DFT results

| compound | symmetry | system | method | remark | result |
|---|---|---|---|---|---|
| bare (110) face of molybdenum | - | reaction Mo(cht)(CO)3 → Mo(cht)(CO)2* + CO* (Mo(cht)(CO)3 = tricarbonyl(cycloheptatriene)molybdenum) at a full inhibitor layer of aniline (bound by aniline → C6H6N* + ½ H2; 2.6 per nm²), surface cell area 1.54 nm², p = 10 Pa | transition-state theory on optB88-vdW//r2SCAN+rVV10 | not checked against measurements; a higher saddle may lie on the way; from a constrained structure, not a true saddle; with estimated vibrations | log kb (base 10, backward reaction, s⁻¹) at 250 °C -2.2; lg of the reactive collision probability at the surface at 250 °C -20.1 |
| the gas-phase protolysis Ir(C2H4)2Cp + HCl → Ir(C2H4)2Cl + CpH | - | - | PW6B95-D3(BJ) on a saddle from the learned potential OrbMol-v2 | not checked against measurements; DFT didn't confirm this saddle | saddle-point electronic energy on the singlet PES relative to the reactant asymptote 100.1 kJ mol⁻¹ |
| a-In–Ga–Zn–O with cation ratio In:Ga:Zn = 3:1:2 | - | Zn atom (neighbours O at 1.87, 1.97 and 1.99 Å; H at 1.91 Å; nearest metal In at 3.02 Å; 1.91 Å from the defect) at an O vacancy holding one H (charge +1; as H on metal; the missing O was bonded to 3 In and 1 Zn; nearest metals Zn at 2.0 Å, In at 2.2 Å, In at 2.5 Å, In at 2.5 Å and In at 3.6 Å) | HSE06 ΔSCF on r2SCAN geometries | not checked against measurements; a learned potential made the glass; without the cell's charged background, about 0.2 eV higher per unit of positive charge | XPS chemical shift ΔEb of the Zn 2p level relative to its mean in the defect-free film 0.52 eV |
| Ta2N | P-31m | - | optB88-vdW//rev-vdW-DF2 | not checked against measurements | Gibbs energy of formation, harmonic approximation, 200 °C, N2 pressure 1 bar, from solid Ta -0.834 eV per atom; Gibbs energy of formation, harmonic approximation, 300 °C, N2 pressure 1 bar, from solid Ta -0.799 eV per atom; Gibbs energy of formation, harmonic approximation, 400 °C, N2 pressure 1 bar, from solid Ta -0.764 eV per atom |
| aminated monoclinic HfO2(001), with 3.8 bridging NH2 and 3.8 bridging OH per nm² | - | surface O atom (bonded to 2 Hf, and to Mo of the adsorbate; 0.4 Å below the adsorbate-free surface's top heavy atom) beside the adsorbed product of the step N-H* + MoO2Cl2 → N-MoO2Cl* + HCl, coverage 0.95 per nm² | r2SCAN on r2SCAN+rVV10 geometries | the surface is metastable, as it has a lower form; the product may have lower forms | ground-state q_Bader(O) -1.24 e; QTAIM charge of O in the presence of the core hole, including the hole's charge -0.78 e |
| an isolated pair of neutral Cu and Cd atoms | - | lowest electronic state found, relative to the separate atoms | scalar-relativistic PBE0 | not checked against measurements | interaction potential at an internuclear distance of 0.7 Å 631.0 eV; interaction potential at an internuclear distance of 0.8 Å 384.1 eV; interaction potential at an internuclear distance of 0.9 Å 241.9 eV; interaction potential at an internuclear distance of 1 Å 154.9 eV; interaction potential at an internuclear distance of 1.1 Å 99.91 eV; interaction potential at an internuclear distance of 1.2 Å 63.90 eV |
| surface reaction CH3NC(ads) + O(ads) → CH2NC(ads) + OH(ads) on W(110) | - | - | optB88-vdW//rev-vdW-DF2 | not checked against measurements | ΔE_rxn (species adsorbed separately) 1.34 eV |
| Br-loss channel forming CCl⁻ in DEA to gaseous CClBr | - | - | B2GP-PLYP-D3(BJ)//ωB97X-D3(BJ) | not checked against measurements | thermochemical threshold at 0 K 1.36 eV |
| a-In–Ga–Zn–O with cation ratio In:Ga:Zn = 4:2:3 | - | Ga atom (bonded to 4 O at 1.79 to 1.87 Å), undefected host, quenched structure no. 4 | LAK on r2SCAN geometries | such values missed their lab check; a learned potential made the glass | ⁷¹Ga quadrupole coupling constant (C_Q) 16.6 MHz |
| CSi | #186 | 4H, relaxed (pure) shear in the (0001)[1-100] system | r2SCAN | - | interatomic distance of the most elongated Si-C neighbor pair at 0% applied shear strain 1.888 Å; interatomic distance of the most elongated Si-C neighbor pair at 1.4% applied shear strain 1.888 Å; interatomic distance of the most elongated Si-C neighbor pair at 3.5% applied shear strain 1.889 Å; interatomic distance of the most elongated Si-C neighbor pair at 7% applied shear strain 1.893 Å; interatomic distance of the most elongated Si-C neighbor pair at 10.5% applied shear strain 1.901 Å; interatomic distance of the most elongated Si-C neighbor pair at 14% applied shear strain 1.912 Å |
| gas-phase dissociative electron attachment e⁻ + MoCl3(OMe) → MoCl2(OMe) + Cl⁻ | - | - | r2SCAN-D4//ωB97X-D3(BJ) | not checked against measurements | thermochemical threshold at 0 K 0.02 eV |
| PH* dissociation to H* and P* on the Si-terminated Mo3Si(110) surface | - | - | RPBE//rev-vdW-DF2 | not checked against measurements | ΔE_rxn (species adsorbed separately) -0.01 eV |
| amorphous SiO2 with 4.1 OH per nm² | - | N atom (in C8H25N4Sn; bonded to H, 2 C and Sn) of reacted Sn(NMe2)4 (turned into C8H25N4Sn (with H from the slab, on O)), coverage 0.69 per nm² | r2SCAN on r2SCAN+rVV10 geometries | one small patch, and a learned potential made the glass; the surface is metastable, as it has a lower form; other products may be lower | ground-state q_Bader(N) -1.18 e; QTAIM charge of N in the presence of the core hole, including the hole's charge -1.21 e; Bader electron gain ΔN of the adsorbate in response to core ionization (overestimates the transferred charge) 0.08 |
| Al6 cluster adsorbed on monolayer WS2 | - | adsorbed without reacting with the surface | rev-vdW-DF2 | the same calculation in r2SCAN+rVV10 missed its lab check; a larger cell may hold a lower, longer shape | energy of the heaped or upright form less the flat-lying form -0.63 eV |
| near-interface Si dangling bond (back bonds: 2 Si, 1 O) in Al2O3 on Si(001) | - | 0.6 Å into the Si from interface 1, the upper (001) face of Si against Al2O3, total charge 0, reaction: Si• + H2O → Si-OH + H | HSE06 | one path at one site in one model; the released atom ends up bonded, not free; an end point may not be fully relaxed; more than one step, with one saddle converged; the path dips below its start; not checked against measurements | barrier for the forward reaction 0.29 eV |
| neutral Co atom interacting with a neutral Bi atom in vacuum | - | lab energies for Bi on stationary Co, classical scattering off the repulsive wall of the lowest electronic state found | scalar-relativistic r2SCAN | not checked against measurements | elastic stopping cross section at 455 eV 742 eV Å²; elastic stopping cross section at 1364 eV 1430 eV Å²; elastic stopping cross section at 4546 eV 2650 eV Å²; elastic stopping cross section at 13638 eV 4400 eV Å² |
| boron-doped wurtzite AlN (16.7% of cation sites) with dopants filling consecutive basal planes in turn | - | no external stress, supercell composition Al40B8N48 | r2SCAN+rVV10 | - | average QTAIM atomic charge of Al 2.50 e; average QTAIM atomic charge of B 2.25 e; average QTAIM atomic charge of N -2.46 e |
| P21/c HfO2 with 3.12% of the cations replaced by Mg, charge-balanced by O vacancies at 1.56% site concentration | - | lattice-matched to the polar phase's (001) plane under +3% biaxial strain, own minimum-energy orientation, cation disorder from a single Hf31MgO63 SQS | HSE06 on r2SCAN+rVV10 geometries | not checked against measurements | highest occupied electronic level measured from that of the polar Pca2_1 film, with energies lined up at the anions 0.06 eV; CBO with respect to the polar Pca21 film, aligned at the anions 0.33 eV |
| PtPb | P63/mmc | - | r2SCAN + Boltzmann transport | this method missed its lab check | electron-phonon resistivity at 295 K along [100] 13.6 μΩ·cm; c-axis phonon-limited resistivity at 295 K 28.2 μΩ·cm; average electrical resistivity over crystal directions at 295 K, phonon scattering only 16.4 μΩ·cm |
| the aqueous equilibrium [Cu(H2O)6]²⁺ + H3SiO4⁻ ⇌ [Cu(H3SiO4)(H2O)5]⁺ + H2O | - | ligand, in any protonation state: silicate | r2SCAN-D4/SMD//B3LYP-D4 with 12 explicit outer waters | the same calculation in ωB97M-V/SMD missed its lab check; the method's mean absolute error on like measurements is 1.9 log units | base-10 logarithm of the binding constant K at 25 °C 5.7 |
| water interstitial (H2O or 2 OH) in a-InGaZnO4 (quench rate 270 K ps⁻¹) | - | at a site beside a void where it rests at charge 0 as two hydroxyls, with O bonded to Zn at 2.12 Å, In at 2.20 Å, In at 2.26 Å, and O bonded to Zn at 1.92 Å, In at 2.10 Å | r2SCAN | a learned potential made the glass; not checked against measurements, and a related check on crystals missed; one site in one model; includes a lasting rearrangement of the glass | energy change on splitting the molecule into two hydroxyl groups -0.89 eV |
| single gas-phase pair of neutral Ti atoms | - | lowest-energy state found, classical scattering from the repulsive branch, as a function of c.m. collision energy | scalar-relativistic PBE0 | not checked against measurements | momentum-transfer cross section at 100 eV 3.05 Å²; momentum-transfer cross section at 300 eV 1.83 Å²; momentum-transfer cross section at 1000 eV 0.970 Å²; momentum-transfer cross section at 3000 eV 0.459 Å² |
| NO(ads) on Ru(10-11) | - | - | RPBE//rev-vdW-DF2 | the same calculation in rev-vdW-DF2 missed its lab check on binding energies | ΔG_ads (harmonic approximation, 200 °C, 10 Pa) -0.88 eV; ΔG_ads (harmonic approximation, 300 °C, 10 Pa) -0.62 eV; ΔG_ads (harmonic approximation, 400 °C, 10 Pa) -0.36 eV |
| NiSi2 | - | B step (close-packed, with a triangular microfacet) on the (111) surface, fluorite structure, unreconstructed, terrace ending in a whole Si-Ni-Si layer, one layer high, from the vicinal (221) surface with terraces 11.0 Å wide, lowest-energy edge termination in PBEsol at midway chemical potentials, whose least coordinated atom is Ni with 6 neighbours, stoichiometric | r2SCAN+rVV10 on rescaled PBEsol geometries | such dipoles came out smaller than the few measured ones | dipole moment per step-edge period μ_step (positive for a work function decrease) -0.138 D |